Computed values

rutile SnO2, substitutional silver on the tin site (Ag(Sn)), energetically preferred configuration in each charge state
functional: DFT-r2SCAN
remark: not checked against measurements
transition level ε(+/0) measured from the VBM: 0.29 eV
pressure coefficient of the (+1/0) transition level relative to the valence band maximum: 15 meV/GPa
pressure derivative of the (+1/0) level depth below the conduction-band minimum: 39 meV/GPa

t-ZrO2, platinum in an interstitial position (Pt(i))
functional: G₀W₀@r²SCAN + r²SCAN relaxation energies
remark: a lower state may be missing; spin-orbit coupling matters here, and is left out; less sure for a partly filled d or f shell; the host's gap may be too narrow; not converged with the cell's size; not checked against measurements
transition level ε(2+/0) measured from the VBM: 3.38 eV

4H-SiC [P63mc], F on C's site next to a vacancy of Si, on the hexagonal site of Si and the quasi-cubic site of C, net spin 2 μB at charge +1 and 1 μB at charge 0, in a metastable form at charge 0
functional: DD-r²SCAN
transition level ε(+/0) measured from the VBM: 1.91 eV
transition level ε(+/0) measured down from the CBM: 1.60 eV

beta-Ga2O3 [C2/m, no. 12], nitrogen in an interstitial position (N(i)), energetically preferred configuration in each charge state
functional: DFT-r2SCAN
remark: not checked against measurements
transition level ε(+/0) measured from the VBM: 1.34 eV
pressure coefficient of the (+1/0) transition level relative to the valence band maximum: -4 meV/GPa
pressure derivative of the (+1/0) level depth below the conduction-band minimum: 49 meV/GPa

C [Fd-3m, no. 227], hydrogen in an interstitial position (H(i)), spin-polarized, total moment 0 μB at charge state +1 and 1 μB at charge state 0
functional: HISS
remark: this method missed its lab check
transition level ε(+/0) measured from the VBM: 1.81 eV
transition level ε(+/0) measured down from the CBM: 4.21 eV

alpha-Si3N4 [P31c], Sr on Si's site, on the 6c site with 4 N neighbours at a mean 1.74 Å
functional: DD-RSH-CAM
remark: a charge may not be stable
transition level ε(0/−) measured from the VBM: 3.37 eV
transition level ε(0/−) measured down from the CBM: 3.88 eV
transition level ε(−/2−) measured from the VBM: 3.58 eV
transition level ε(−/2−) measured down from the CBM: 3.67 eV

c-Si, defect pair of nitrogen in an interstitial position and a substitutional tin dopant (N(i)–Sn(Si)), energetically preferred configuration in each charge state
functional: DD-r²SCAN
transition level ε(+/0) measured from the VBM: 0.54 eV
pressure coefficient of the (+1/0) transition level relative to the valence band maximum: -5 meV/GPa
pressure derivative of the (+1/0) level depth below the conduction-band minimum: -12 meV/GPa

Hf_Mo–H_ad complex in free-standing monolayer 2H-MoS2
functional: rev-vdW-DF2
remark: the same atoms are lower as another defect; such values missed their lab check
transition level ε(+/0) measured from the VBM: -0.21 eV
transition level ε(+/0) measured down from the CBM: 1.94 eV
vacuum-referenced (+1/0) charge transition level: -6.37 eV
transition level ε(0/−) measured from the VBM: 0.66 eV
transition level ε(0/−) measured down from the CBM: 1.07 eV
vacuum-referenced (0/-1) charge transition level: -5.50 eV

adsorbed Se atom on suspended monolayer SnSe with the puckered, black-phosphorus-like structure
functional: dielectric-dependent range-separated hybrid r²SCAN
remark: one charge is never the lowest in HSE06 (negative U); such values missed their lab check
transition level ε(2+/+) measured from the VBM: 0.21 eV
transition level ε(2+/+) measured down from the CBM: 1.98 eV
vacuum-referenced (+2/+1) charge transition level: -4.87 eV
transition level ε(+/0) measured from the VBM: 0.04 eV
transition level ε(+/0) measured down from the CBM: 2.15 eV
vacuum-referenced (+1/0) charge transition level: -5.04 eV

hexagonal GeO2, ruthenium in an interstitial position (Ru(i))
functional: DD-RSH-CAM
remark: a lower state may be missing; less sure for a partly filled d or f shell; an unsure finite-size correction; the carriers may be the host's own; a charge may not be stable; the host's gap may be too wide; this method missed its lab check
transition level ε(5+/4+) measured from the VBM: 0.72 eV
transition level ε(5+/4+) measured down from the CBM: 7.95 eV

GaAl7N8 [Cm, no. 8], carbon in an interstitial position (C(i)), ordered alloy
functional: G₀W₀@r²SCAN + r²SCAN relaxation energies
remark: a lower state may be missing; the host's gap may be too narrow; not converged with the cell's size; not checked against measurements
transition level ε(2+/+) measured from the VBM: 2.15 eV
transition level ε(+/0) measured from the VBM: 3.16 eV
transition level ε(0/−) measured from the VBM: 3.88 eV
transition level ε(−/2−) measured from the VBM: 4.79 eV

GeAsSe [Pnna, no. 52], boron in an interstitial position (B(i))
functional: DFT-HSE06
remark: a lower state may be missing; the guest may have taken a host atom's site; this method missed its lab check
transition level ε(+/−) measured from the VBM: 1.57 eV
transition level ε(+/−) measured down from the CBM: 0.74 eV

HfO2 [P4_2/nmc, no. 137], nickel in an interstitial position (Ni(i))
functional: r²SCAN with HSE06 band edges
remark: a lower state may be missing; less sure for a partly filled d or f shell; a charge may not be stable; the host's gap may be too narrow
transition level ε(4+/3+) measured from the VBM: 1.79 eV
transition level ε(4+/3+) measured down from the CBM: 4.58 eV
transition level ε(3+/2+) measured from the VBM: 1.85 eV
transition level ε(3+/2+) measured down from the CBM: 4.51 eV

Bi adsorbed on free-standing monolayer 1T-ZrS2
functional: dielectric-dependent range-separated hybrid r²SCAN
remark: such values missed their lab check
transition level ε(2+/+) measured from the VBM: 1.47 eV
transition level ε(2+/+) measured down from the CBM: 1.39 eV
vacuum-referenced (+2/+1) charge transition level: -6.04 eV
transition level ε(+/0) measured from the VBM: 1.87 eV
transition level ε(+/0) measured down from the CBM: 0.99 eV
vacuum-referenced (+1/0) charge transition level: -5.64 eV

wurtzite AlN [P6_3mc, no. 186], defect pair of hydrogen in an interstitial position and substitutional lithium on the aluminum site (H(i)–Li(Al)), energetically preferred configuration in each charge state
functional: DFT-HSE06
remark: not checked against measurements
transition level ε(0/−) measured from the VBM: 1.07 eV
pressure coefficient of the (0/-1) transition level relative to the valence band maximum: -4 meV/GPa
pressure derivative of the (0/-1) level depth below the conduction-band minimum: 47 meV/GPa

BN [F-43m, no. 216], chromium in an interstitial position (Cr(i))
functional: r²SCAN with HSE06 band edges
remark: a lower state may be missing; less sure for a partly filled d or f shell; the host's gap may be too narrow
transition level ε(+/0) measured from the VBM: 3.04 eV
transition level ε(+/0) measured down from the CBM: 2.75 eV

zinc-blende GaP [F-43m], interstitial Ru
functional: G₀W₀@r²SCAN + r²SCAN relaxation energies
remark: a lower state may be missing; less sure for a partly filled d or f shell; not converged with the cell's size; not checked against measurements
transition level ε(2+/+) measured from the VBM: 0.66 eV

ferroelectric LiTaO3 [R3c, no. 161], substitutional carbon on the lithium site (C(Li))
functional: G₀W₀@r²SCAN + r²SCAN relaxation energies
remark: the host's gap is unsure; not converged with the cell's size; not checked against measurements
transition level ε(3+/+) measured from the VBM: 4.16 eV

HfZrO4 [Cmmm], Au on Hf's site
functional: DD-RSH-CAM
remark: spin-orbit coupling matters here, and is left out; less sure for a partly filled d or f shell
transition level ε(+/−) measured from the VBM: 2.25 eV
transition level ε(+/−) measured down from the CBM: 4.20 eV
transition level ε(−/2−) measured from the VBM: 3.20 eV
transition level ε(−/2−) measured down from the CBM: 3.25 eV
transition level ε(2−/3−) measured from the VBM: 4.10 eV
transition level ε(2−/3−) measured down from the CBM: 2.35 eV

HfSiO4 [I4_1/amd, no. 141], phosphorus in an interstitial position (P(i))
functional: DD-RSH-CAM
remark: a lower state may be missing; an unsure finite-size correction; this method missed its lab check
transition level ε(5+/3+) measured from the VBM: 3.85 eV
transition level ε(5+/3+) measured down from the CBM: 5.01 eV

GeSi3 [P-4m2, no. 115], substitutional sulfur on the germanium site (S(Ge)), ordered alloy
functional: r²SCAN with HSE06 band edges
remark: this method missed its lab check
transition level ε(2+/+) measured from the VBM: 0.36 eV
transition level ε(2+/+) measured down from the CBM: 0.57 eV

nitrogen substituting for oxygen in amorphous indium zinc oxide with In:Zn = 2:1, on a fourfold-coordinated O site with Zn (2.07, 2.10 Å) and In (2.17, 2.32 Å) neighbors in the defect-free host
functional: DFT-HSE06
remark: a learned potential made the glass; not checked against measurements, and a related check on crystals missed; one site in one model
transition level ε(+/−) measured from the VBM: 1.52 eV

ZB InP, defect pair of a vacant indium site and substitutional oxygen on the phosphorus site (Va(In)–O(P)), energetically preferred configuration in each charge state
functional: DFT-r2SCAN
transition level ε(−/2−) measured from the VBM: 0.46 eV
pressure coefficient of the (-1/-2) transition level relative to the valence band maximum: -23 meV/GPa
pressure derivative of the (-1/-2) level depth below the conduction-band minimum: 109 meV/GPa

diamond-cubic Ge, substitutional nickel dopant (Ni(Ge)), spin-polarized, total moment 1 μB at charge state -1 and 2 μB at charge state -2
functional: HISS
remark: the spin is unsure; this method missed its lab check
transition level ε(−/2−) measured from the VBM: 0.40 eV
transition level ε(−/2−) measured down from the CBM: 0.66 eV
experiment: Ge (Fd-3m): defect level above the valence band 0.22 eV (for Ni, double acceptor, first ionization level), defect level below the conduction band 0.3 eV (for Ni, second acceptor, -/2-, substitutional)